Computed values

Compound; Symmetry; Case; Theory; Nearest-neighbour Sc–N distance, charge state +2 [Å]; Sc off-site displacement, q = +2 [Å]; Nearest-neighbour Sc–N distance, charge state 0 [Å]; Sc off-site displacement, q = 0 [Å]; Nearest-neighbour Sc–N distance, charge state -1 [Å]; Sc off-site displacement, q = -1 [Å]
monoclinic Al7BN8; Cm; Sc incorporated on the Al sublattice (ScAl), ordered alloy, Wyckoff position 4b, coordinated by 4 N at an average distance of 1.90 Å; DD-RSH-CAM; 1.99; 0.54; 1.99; 0.09; 2.05; 0.16